Calculations on a Sn substitutional on Zn (SnZn) in SeZn (total magnetic moment 1 μB for q = +1 and 0 μB for q = 0) with DFT-r2SCAN (remark: this method missed its lab check) yield a charge-state transition level (+/0) referenced to the VBM of 1.12 eV and a charge-state transition level (+/0) under the CBM of 0.75 eV.

With r2SCAN+rVV10, we obtain for the band of the rock of CH3 bonded to N (the 4th highest in wavenumber of 4 such; 5 modes per cell) at the reacting site after the step SiMe2(NMe2)2 → SiMe2(NMe2)* + NMe2* on adsorbate-free (0001) surface of the α polymorph of Al₂O₃ (simulation cell of 1.4 nm²) (remark: such values missed their lab check in r2SCAN+rVV10; other bonds also changed, which the equation doesn't show; the product may have lower forms) an ω_harm (intensity-weighted mean) of 1122 cm⁻¹ and a harmonic wavenumber with deuterium substituted for hydrogen of 886 cm⁻¹.

With r2SCAN+rVV10, we obtain for Hf₀.₅Zr₀.₅O₂ (polar orthorhombic, No. 29) doped with Zn and W on 3.12% and 3.12% of the cation sites respectively (zero stress, one Hf₁₅Zr₁₅ZnWO₆₄ SQS supercell, best unconstrained minimum-energy path found for switching 32 f.u.) (remark: not checked against measurements) a switching barrier Eb of 38.3 meV per formula unit.

Calculations on an O atom (of a hydroxyl; neighbours Ga at 1.91 Å (which has 3 O), Ga at 2.00 Å (5 O); H at 0.963 Å; 0.96 Å from the defect) at interstitial H (charge -1; as a hydroxyl; nearest metals Ga at 2.5 Å, Ga at 2.6 Å, Ga at 3.1 Å, Ga at 3.1 Å and Ga at 3.2 Å) in Ga₂O₃ with an amorphous structure with DFT-r2SCAN (remark: not checked against measurements; a learned potential made the glass; metals trap two of the electrons; includes a lasting rearrangement of the glass; without the cell's charged background, about 0.2 eV higher per unit of positive charge; with the core hole its sign may differ) yield an initial-state O 1s core-level binding energy shift relative to the O average in the defect-free film of -0.10 eV and an initial-state oxygen 1s core-electron binding energy minus that of the same atom without the defect of 0.99 eV.

With r2SCAN with a full core hole, we obtain for an O atom (neighbours In at 2.12 Å (which has 5 O), In at 2.13 Å (5 O), In at 2.42 Å (5 O), In at 2.49 Å (6 O); 2.44 Å from the defect) at an O vacancy (charge +2; the missing O was bonded to 4 In; nearest metals In at 2.4 Å, In at 2.4 Å, In at 2.7 Å, In at 2.9 Å and Zn at 3.6 Å) in a-InZnO (In:Zn = 2:1) (remark: such values missed their lab check; a learned potential made the glass) a ΔE_onset (O K-edge XAS, relative to the same atom without the defect) of -0.21 eV and a shift in the center of gravity of the O K-edge absorption relative to the same atom without the defect of -0.24 eV.

Calculations on the reaction GaCH3(g) + H* → GaH(CH3)* (insertion in a surface bond) at a surface N atom on H/AlN(000-1) (H on 3 of every 4 surface atoms, 1.00 nm² slab cell) with r2SCAN+rVV10 (remark: not checked against measurements) yield a ΔE‡ (from the adsorbed state) of 1.06 eV, an energy of the transition state above the separated reactants of -0.22 eV and a reverse barrier of 1.40 eV.

Calculations on C trapped at a vacancy of B in ZrB2 (space group P6/mmm) (C next to 3 B) with RPBE on rescaled r2SCAN geometries (remark: not checked against measurements) yield a binding energy of interstitial carbon to the vacancy excluding ZPE (positive for attraction) of 5.71 eV and an energy released when the vacancy captures an interstitial C atom (positive if exothermic, with r²SCAN zero-point correction) of 5.76 eV.

With r2SCAN+rVV10, we obtain for monoclinic Hf₀.₂₅Zr₀.₇₅O₂, space group P21/c, doped with strontium (6.25% of cation sites) and containing 3.12% compensating oxygen vacancies (σ = 0, single SQS configuration, Zr₂₃Hf₇Sr₂O₆₂) a density of 6.650 g/cm³ and an effective polar phonon wavenumber of 336 cm⁻¹.

Calculations on Se-doped GaAlAs₂ (P-4m2, 3.12% of As sites substituted, 6.8×10²⁰ cm⁻³) (ordered alloy, periodically repeated neutral dopants, lattice constants fixed at the undoped r2SCAN values, no SOC) with LAK on r2SCAN geometries (remark: not checked against measurements) yield a doping-induced shift of the lowest level of the split conduction band edge of -0.142 eV, a CB-edge spectral weight in the lowest split level of 40 %, a ΔEC on doping, 2nd-lowest sublevel of the split edge of -0.041 eV, a spectral weight of the second-lowest level of the split conduction band edge of 49 %, a dopant-induced energy shift of the third-lowest level arising from conduction-band-edge splitting of 0.087 eV and a spectral weight of the third-lowest level into which the conduction band edge splits of 7 %.

Calculations on the band of the Hf-Cl stretch of Cl bonded to Co and Hf (one mode per cell) at the reacting site after the step HfCl4 → HfCl3* + Cl* on bare Co(0001) (0.8 nm² cell) with r2SCAN+rVV10 (remark: such values missed their lab check in r2SCAN+rVV10; the product may have lower forms) yield a harmonic vibrational frequency of 331 cm⁻¹.

With DFT-PBEsol, we obtain for zinc blende GaN co-doped with 8.33% Zn and 8.33% Ge on the cation sites (σ = 0, single SQS configuration, Ga₄₀Zn₄Ge₄N₄₈) (remark: not checked against measurements) a lattice parameter a of 4.500 Å.

With DD-PBE0 on HSE06 geometries, we obtain for the Ir interstitial (Irᵢ) in GaN (charge 0, spin 1/2, about Cs symmetry, nucleus: Ga with 4 N at 1.91 to 2.06 Å and 1 Ir at 2.43 Å, 2.43 Å from the atom with the most spin, mean of 2 alike) (remark: the isotropic part lacks core polarization) a Fermi contact term for ⁶⁹Ga of -91.6 MHz and an axial hyperfine coupling constant b of ⁶⁹Ga (with A∥ = a + 2b) of 4.80 MHz.